We ran r2SCAN+rVV10 on a (123) slab of lithium zinc vanadium sulfide LiZnVS<sub>4</sub> in I-4, #82 (remark: perhaps lowered by a distortion) and found that its surface energy is 0.43 J/m².
When the (010) surface of YScAu in Pnma is calculated with r²SCAN, the surface energy is 1.38 J/m².